Simulation summary

InGaZnO₄ (amorphous, quench rate = 3 K/ps), Zn atom (bonded to 5 O at 1.97 to 2.42 Å), quenched sample no. 3, free of defects; HSE06 on r²SCAN geometries (remark: such values missed their lab check; a learned potential made the glass); C_Q(⁶⁷Zn) 21.0 MHz
pre-reactive complex for gas-phase ligand exchange between TaCl₅ and AlH(CH₃)₂ to form TaHCl₄ and Al(CH₃)₂Cl, S = 0; PW6B95-D3(BJ)//ωB97X-D3(BJ) (remark: not checked against measurements); H(298 K) − ΣH(free reactants, 298 K) -81.3 kJ/mol
isolated system of one neutral phosphorus atom and one neutral lead atom, lowest electronic state found, head-on collision, vs. center-of-mass energy; scalar-relativistic ωB97M-V (remark: not checked against measurements); distance of closest approach r0 at E = 300 eV 0.846 Å; distance of closest approach r0 at E = 1000 eV 0.603 Å; distance of closest approach r0 at E = 3000 eV 0.4201 Å
reaction Ni(iPr-amd)2(g) + 2/3 Si3H8(g) → NiSi2(s) + 2 CH3CH(CH3)NCCH2(g) + 2 CH3CN(g) + C2H2(g) + 20/3 H2(g), iPr-amd: N,N'-diisopropylacetamidinate; rev-vdW-DF2 (remark: this method missed its lab check, putting depositions too far uphill); reaction energy without zero-point or thermal corrections 7.10 eV; free energy of reaction, ΔGr, at 200 °C and a partial pressure of 1 bar for each gas -1.12 eV; free energy of reaction, ΔGr, at 300 °C and a partial pressure of 1 bar for each gas -2.54 eV; free energy of reaction, ΔGr, at 400 °C and a partial pressure of 1 bar for each gas -3.97 eV
heavily doped InP (F-43m) with 1.56% substitution of In by Si ([Si] = 3.1×10²⁰ cm⁻³), periodic dopant array, charge state q = 0, cell fixed to the undoped r2SCAN+rVV10 lattice, no SOC; r2SCAN (remark: not checked against measurements); electron–dopant coupling strength (RMS matrix element × cell volume, Δk = 0.93 Å⁻¹, 0.88 eV from the CB edge) 190 eV Å³
single-layer MoS₂, one impact of a neutral 25 eV He atom, incident along the normal, on a line that passes 1.44 Å from S at the top and 1.89 Å from S at the top, slab at 0 K, at the moment of the greatest force on the projectile; r²SCAN+rVV10 on r²SCAN geometries (remark: not checked against measurements; one trajectory, not a mean); potential energy U, with U = 0 for the slab at rest and the projectile infinitely far away 4.96 eV
the Σ53 (950)[001] symmetric tilt grain boundary in bcc W; LAK + Landauer transport (remark: the same calculation in r2SCAN missed its lab check); resistance–area product (RA) 1.50 fΩ m²; 1 − T̄ (T̄ = mean electron transmission probability) 52.6 %; Landauer conductance divided by cross-sectional area 0.3510 ×10¹⁵ S/m²
interstitially incorporated K in H-containing amorphous SiBCN (8% H), EF = E_CBM − Eg/2; PBEsol on r²SCAN geometries (remark: not checked against measurements; the glass is a bond-switching model; the guest binds to a flaw of the glass in some cells); energetically favored charge state 1 e
bare Ru(0001) slab, C atom (in C4H10NSi; bonded to 3 H and C) of reacted SiH3(NEt2) (split into C4H10NSi (on Ru) and 3 × H (on Ru)), surface concentration Γ = 0.99 nm⁻²; r²SCAN ΔSCF on r²SCAN+rVV10 geometries (remark: its lab check passed, but had no case like this; other products may be lower; the hole is probably overscreened in this small cell; a charge-transfer final state, so the main line may lie higher); binding energy Eb of the carbon 1s level with respect to the Fermi energy after calibration to one experimental line 285.07 eV
interstitial H in amorphous In-Zn-O with an In/Zn atomic ratio of 2/1; DD-PBE0 (remark: a learned potential made the glass; the activation energy is too high, to judge by measurements); sample-to-sample standard deviation of the long-range migration barrier out of the deepest site, charge state +1 0.19 eV
polar orthorhombic (Pca21) Hf0.5Zr0.5O2 with Ga on 6.25% of the cation sites and compensating vacancies on 1.56% of the O sites, (001) film at -2% biaxial strain, one quasi-random Hf15Zr15Ga2O63 cell, uniform polarization reversal with oxygen crossing the cation planes, through Pbcm; HSE06 on r²SCAN+rVV10 geometries (remark: not checked against measurements); polarization switching barrier 146.0 meV per formula unit
a stack of SiO2 on relaxed Si0.25Ge0.75(001), interface 2; r2SCAN (remark: one small model of the interface; the alloy is an ordered stand-in; the same calculation in HSE06 missed its lab check); ΔEV = EV(Si₀.₂₅Ge₀.₇₅) − EV(a-SiO₂) 3.74 eV; conduction-band discontinuity ΔEc, amorphous SiO₂ minus Si₀.₂₅Ge₀.₇₅ 2.14 eV
zinc blende GaN with Sb on 4.17% of the cation sites, stress-free, one quasi-random Ga46Sb2N48 cell; LDA (remark: not checked against measurements); a-axis lattice constant 4.487 Å
baddeleyite-type HfO₂, oxygen-site hydrogen, O_3c site, off-site H, defect charge -1, N_def = 1×10²⁰ cm⁻³, scattering by carriers omitted, directional average; PBEsol (partly with r²SCAN force constants) + T-matrix and Boltzmann transport (remark: the same calculation in r2SCAN missed its lab check on dopants that give free carriers; the change in the bonds probably reaches beyond the atoms calculated; the host's anharmonic force constants fit less well than usual; rough, as an atom is too loosely held to be harmonic); lattice thermal conductivity κL at room temperature in the mass-only approximation for defect scattering 13.1 W/(m·K)
Cu(Ru) Σ11 (332)/[1-10] symmetric tilt grain boundary, fcc Cu host with Ru at the boundary, Γ = 1/1.20 atoms/nm²; PBEsol (remark: the same calculation in r2SCAN missed its lab check); solute segregation energy to the lowest-energy site from a substitutional site in bulk Cu (negative if bound) -0.06 eV
Al₂O₃ in R-3c, No. 167, (0001) cleavage, corundum prototype, both fracture faces ending in Al planes originally 0.48 Å apart; r2SCAN; unrelaxed E_sep (opening δ = 1.05 Å) 4.641 J/m2; unrelaxed E_sep (opening δ = 1.4 Å) 5.851 J/m2; unrelaxed E_sep (opening δ = 1.9 Å) 6.903 J/m2; unrelaxed E_sep (opening δ = 2.6 Å) 7.586 J/m2; unrelaxed E_sep (opening δ = 3.6 Å) 7.910 J/m2; ideal work of separation (rigid, fully separated) 8.011 J/m2
(0001)-oriented 4H-SiC whose topmost Si atoms each carry one OH, etch step (*C)3Si(OH) + H2O(g) + H2O(g) → (*C)2Si(OH)2 + *CH + H2O(g) (H2O breaking the Si-C back bond, with a second H2O as the proton's relay), A_cell = 0.98 nm²; RPBE//r²SCAN+rVV10 (remark: r2SCAN+rVV10 missed its lab check on barriers; a higher saddle may lie on the way; on the hexagonally stacked one of this polytype's two terraces; the saddle covers only a later part of the step; the saddle covers only part of the step); reverse barrier height measured from the adsorbed product state 2.51 eV
polar dissociation of an isolated GeCl₃ molecule to GeCl₂⁺ and Cl⁻ by electron impact; ωB97M-V//ωB97X-D3(BJ) (remark: not checked against measurements); 0 K thermochemical threshold energy 8.43 eV
O-site F in amorphous In-Ga mixed oxide ([In]:[Ga] = 1:2), first coordination shell of the O site before defect formation: Ga 1.85 Å, In 2.12 Å, In 2.19 Å, Ga 2.21 Å; HSE06 (remark: a learned potential made the glass; not checked against measurements; one site in one model; the ion has left its site, so it's more like an interstitial near a neutral vacancy); Ec − ε(+/−) -0.58 eV
N on O's site in amorphous In-Ga-Zn oxide (In:Ga:Zn = 1:3:2); DD-PBE0 (remark: a learned potential made the glass; not checked against measurements, and a related check on crystals missed); width (standard deviation) of the distribution over sites of V_O filling energies (from half a molecule of N₂, charge going from 0 to -1, EF = E_CBM) 0.59 eV; width (standard deviation) of the distribution over sites of V_O filling energies (from half a molecule of N₂, charge going from +2 to -1, EF = E_CBM) 0.60 eV
ZrS₂/Ga₂Se₃ heterobilayer with polar α-In₂Se₃-type Ga₂Se₃, commensurate 1×1 on 1×1 cell with the polar layer strained, its dipole moment away from ZrS₂, contact on its octahedrally coordinated side; rev-vdW-DF2 with spin-orbit coupling (remark: not checked against measurements); VBM vs. upper vacuum level (at 0.24 of Γ→M) -5.879 eV; proportion of the valence-band-edge state localised in layer 1 from the bottom 100 %; proportion of the valence-band-edge state localised in layer 2 from the bottom 0.00 %; M-point conduction-band minimum (CBM) measured from the upper-surface vacuum level -5.527 eV; layer-resolved CBM weight (layer 1, numbered bottom to top) 5 %; layer-resolved CBM weight (layer 2, numbered bottom to top) 95 %
aqueous cleavage of the Si-N bond of Si(SiH3)(NH2)2-NHSiH3 (a cluster model of silicon-rich nitride) by F⁻, with 3 extra explicit water molecules and 1 M etchant, via an associative route; ωB97M-V/SMD//B3LYP-D4 (remark: this method missed its lab check; the vibrations don't confirm a saddle); ΔG(TS3, Si–N cleavage) vs. separated reactants at 25 °C 76.7 kJ/mol
one F atom replacing one O atom in amorphous In-Ga-Zn oxide (In:Ga:Zn atomic ratio 10:1:1), site-averaged value; HISS (remark: a learned potential made the glass; not checked against measurements); energy of reaction of ½F₂ with the oxygen vacancy of charge +2 to give a filled site of charge +1 (Fermi level at the bottom of the conduction band, negative if energetically favourable) -4.92 eV
SiH(NMe2)3 adsorbed on hydroxylated monoclinic ZrO2(-111), with 4.5 bridging OH per nm², coverage 0.75 × 10¹⁴ cm⁻², molecular state; HSE06-D3//r²SCAN+rVV10 (remark: not checked against measurements; a bond of the surface opens); adsorption energy E_ads (negative = exothermic) -1.55 eV
OH-terminated amorphous SiO₂ (4.1 OH nm⁻²), reaction O-[C3H9Si]* + Ta(NMe2)5 → O-Ta(NMe2)4* + [C3H9Si]NMe2 (Ta(NMe2)5 = pentakis(dimethylamido)tantalum) at a full inhibitor layer of (dimethylamino)trimethylsilane (bound by SiMe3(NMe2) + H* → SiC3H9* + C2H7N; 2.8 per nm²), less one molecule per cell,, in-plane cell area 1.45 nm²; r²SCAN+rVV10 (remark: one patch of a glass that a learned potential made; the slab has a lower form); QTAIM charge of the reacting O atom at the transition state -1.60 e; QTAIM charge of the reacting Si atom at the transition state 2.98 e; QTAIM charge of the reacting Ta atom at the transition state 2.61 e; QTAIM charge of the reacting N atom at the transition state -1.40 e
gas-phase protolysis Ir(EtCp)(cod) + HI → Ir(cod)I + EtCpH, EtCpH: 1-ethylcyclopentadiene, cod: 1,5-cyclooctadiene; ωB97M-V//ωB97X-D3(BJ) (remark: this method missed its lab check on activation energies; the saddle lies below the separated products); enthalpy of activation at 298 K (singlet pathway, from separated reactants) 66.7 kJ/mol
BN in F-43m, interstitial Co, with the pure elements as reservoirs; rev-vdW-DF2 with HSE06 band edges (remark: a lower state may be missing; not checked against measurements); defect formation energy E^f for a mid-gap Fermi level 12.86 eV; defect charge state q (EF at midgap) 1 e
SiH₂⁻ formation by electron attachment to gas-phase Si(O)H₂ with loss of a neutral oxygen atom; r²SCAN-D4//ωB97X-D3(BJ) (remark: not checked against measurements); 0 K thermochemical threshold energy 5.06 eV
O dangling bond (backed by one Si) near the interface of SiO2 on the polar faces of 4H-SiC, 3.3 Å into the amorphous SiO2 from interface 1, the Si face, (0001), of 4H-SiC against SiO2, total charge 0, reaction: O-H + H′2 → O-H′ + HH′; HISS (remark: one path at one site in one model; the same calculation in HSE06 missed its lab check); ΔEIS relative to a lone neutral passivated DB and H₂ gas 0.15 eV; ETS − [E(neutral passivated site) + E(H₂, gas)] 3.40 eV; product-state energy referenced to the isolated neutral passivated defect and gaseous H₂ 0.08 eV
first transition state in the aqueous cleavage of the Si-Si bond of Si(SiH3)2(OH)-SiH3 (a cluster model of silicon) by F⁻ with NH4⁺, 3 further explicit waters, etchant at 1 mol/L, its parts already together, associative path; at this point: Si-F forms; B3LYP-D4/C-PCM; interatomic distance r(Si-Si) for the bond to the departing group 2.387 Å; magnitude of the imaginary vibrational frequency 88 cm-1; length of the forming Si–F bond 2.201 Å; angle θ between the incipient bond and the bond to the leaving group (LG) 180 deg
a 3-atom Ni cluster on bare GaAs(110), lowest form found, including any reaction with the surface; rev-vdW-DF2 (remark: the same calculation in r2SCAN+rVV10 missed its lab check; an atom lies within the surface; it reacts with the surface, and a lower structure may well be missing; the program warned about an electronic state); mean adsorption energy per atom relative to free atoms (positive = exothermic) 4.22 eV
solid Sn(tBu)2(C5H4NSe)2 (C5H4NSe has SMILES [Se-]c1ccccn1), molecular crystal, space group C2, 1 formula unit per primitive cell; rev-vdW-DF2; density ρ 1.828 g/cm^3; lattice parameter along the unique axis 7.208 Å; lowest zone-center optical phonon frequency 32 cm-1